Computed values

Calculations on the reaction C4H9S* + H2 → BuSH + H* at a full inhibitor layer of butanethiol (bound by BuSH + OH* → C4H9S* + H2O; 5.7 per nm²) on wurtzite CoO(0001) with 5.7 bridging OH per nm² (a model of cobalt's native oxide) (1.40 nm² cell) with r2SCAN+rVV10 (remark: an unconfirmed saddle; the reference surface relaxed to a lower form; the surface rearranged as it relaxed) yield a lower bound for the imaginary normal-mode frequency of the first-order saddle point of 306 cm^-1 and a zero-point vibrational energy (ZPVE) correction to the transition-state energy vs separated reactants of 0.13 eV.
Calculations on the reaction Si-H* + MoF6 → Si-MoF5* + HF on dimerized (100) face of Si₀.₅Ge₀.₅ (2×1 reconstruction, every dimer atom singly H-terminated) (lateral cell area: 1.22 nm²) with r2SCAN+rVV10 (remark: a structure isn't fully relaxed; one random arrangement of the alloy) yield a lower bound for the imaginary normal-mode frequency of the first-order saddle point of 784 cm^-1.
With r2SCAN+rVV10, we obtain for the reaction C4H12NOSi* + H* → C4H13NOSi at a full inhibitor layer of bis(dimethylamino)dimethylsilane (bound by SiMe2(NMe2)2 + H* → SiC4H12N* + C2H7N; 2.0 per nm²) on amorphous MoO₃ with 4.1 × 10¹⁴ OH/cm² (model of Mo native oxide) (lateral cell area: 1.46 nm²) (remark: one patch of a glass that a learned potential made) a lower bound for the imaginary normal-mode frequency of the first-order saddle point of 1303 cm^-1 and a zero-point energy correction to the activation energy of -0.11 eV.
With r2SCAN+rVV10, we obtain for the reaction Si-H* + Hf(NEtMe)4 → Si-Hf(NEtMe)3* + HNEtMe (Hf(NEtMe)4 = tetrakis(ethylmethylamido)hafnium) on Si(110), with one H on each top Si atom (1.25 nm² cell) a lower bound for the imaginary normal-mode frequency of the first-order saddle point of 1008 cm^-1 and a zero-point vibrational energy (ZPVE) correction to the transition-state energy vs separated reactants of 0.00 eV.